non-crystalline InGaZnO4 formed by cooling at 270 kelvin per picosecond, H atom (of a hydroxyl; nearest O at 0.983 and 1.79 Å; its O has Ga at 1.87 Å (which has 4 O), In at 2.26 Å (6 O)) at interstitial H (charge +1; as a hydroxyl; nearest metals Ga at 2.4 Å, Ga at 2.6 Å, In at 2.7 Å, In at 2.8 Å and Ga at 2.9 Å) by r2SCAN (remark: such values missed their lab check, which had only other elements; a learned potential made the glass) => ²H NMR quadrupolar coupling parameter C_Q 0.234 MHz, quadrupolar asymmetry 0.07
cubic AlRu (No. 221), unsupported 0.43-nm-thick nanosheet with (111) faces, made, 5 atomic layers, symmetric Al termination by RPBE on rescaled r2SCAN geometries (remark: this method missed its lab check on elements' work functions) => work function 4.44 eV
gas-phase ion-pair formation e⁻ + MoO2MeCl → MoO2Cl⁻ + CH3⁺ + e⁻ by r2SCAN-D4//ωB97X-D3(BJ) (remark: not checked against measurements; a ground state's spin is unsure) => 0 K thermochemical threshold energy 10.73 eV
first transition state in the aqueous cleavage of the Nb-N bond of NbO(OH)2-NHNbO(OH)2 (a cluster model of the oxidised surface of a nitride of Nb) by H2O2 (keeping its O-O bond), 3 further explicit waters, etchant at 1 mol/L, a path on which the metal first binds the new group; at this point: Nb-O forms by B3LYP-D4/C-PCM => Nb-N bond distance (bond to the leaving group) 2.260 Å, absolute value of the imaginary frequency 83 cm^-1, forming Nb–O bond distance 3.215 Å, bond angle between the attacking and departing groups 94 degrees
beta-Si3N4 (P63/m), Si on N's site next to a vacancy of N, on the N site with 3 Si neighbours at a mean 1.73 Å and the N site with 3 Si neighbours at a mean 1.74 Å, net spin 0 μB at charge +2 and 1 μB at charge +1, in a metastable form at charge +2 by HISS => generalized coordinate change ΔQ, charge states +2/+1 2.16 amu^½ Å, peak atomic displacement for the +2/+1 charge-state pair 0.27 Å
gaseous TiF4(NCMe)⁻, doublet, in loosely held pieces, anion of: (acetonitrile)tetrafluorotitanium by ωB97X-D3(BJ) => zero-point vibrational energy 1.470 eV
vacant O site in amorphous In–Zn oxide (In:Zn = 1:1), averaged over 3 sites, each O site surrounded by 1 In + 2 Zn, Fermi level at the conduction band minimum, referenced to ½O2 by HSE06 (remark: a learned potential made the glass; not checked against measurements) => formation energy in charge state +2 3.04 eV
thermal ALD of Rh on Rh(211) from RhCp(CO)2, then H2, doses: 10 Pa for 2 s then 100 Pa for 10 s, with 5 s purges by a mean-field microkinetic model on optB88-vdW//rev-vdW-DF2 (worse than guessing on published processes) (remark: this model missed its lab check; every site acts as a step edge in the model; the precursor already loosens a ligand as it lands; the model has no sink for the precursor's carbon, so any that stays limits growth; no growth of Rh, with solid C favoured; that may be false, as this functional puts deposition too far uphill; not yet steady) => net Rh atom uptake per ALD cycle at 200 °C 0.00 atoms/nm²
Si(111), with one H on each top Si atom, reaction Si-H* + BCl3 → Si-BCl2* + HCl (ligand exchange on a hydrogen-ended surface), 1.15 nm² cell by RPBE//r2SCAN+rVV10 (remark: not checked against measurements) => adsorption energy E_ads of the reactant (negative = exothermic) 0.11 eV, net energy change from isolated reactants to isolated products 0.94 eV, reaction energy from isolated reactants to adsorbed products (before desorption) 1.01 eV, E_des of the gas-phase product -0.07 eV
Zr-substituted rutile TiO2 (1 Zr_Ti per 8-f.u. cell), (101)-oriented film, in-plane lattice parameters fixed to those of MoO2, space group P1 by LDA (remark: not checked against measurements; for one orientation of the dopants) => strain energy relative to the unstrained cell 66.5 meV per formula unit, ⟨σ_∥⟩ (tension positive) 9.2 GPa, film in-plane strain set through the basal cell parameter (positive in tension) 4.90 %, in-plane lattice-mismatch strain via c (negative if compressive) -6.83 %
charge-compensated Mo-doped polar orthorhombic Hf0.5Zr0.5O2 (Pca2_1) with Mo on 12.5% and vacancies on 6.25% of the cation sites, stress-free, Zr14Hf12Mo4O64 SQS supercell, one configuration by r2SCAN+rVV10 => ρ 7.304 g cm⁻³, effective phonon frequency of the polar modes 284 cm^-1
the reaction Rh(Me-amd)* → Rh* + Me-amd* on Si-terminated MnP-type RhSi(011) (axes b < a < c), Me-amd: N,N'-dimethylacetamidinate by RPBE//rev-vdW-DF2 => E_TS − E_IS, with the adsorbed reactant as initial state 0.81 eV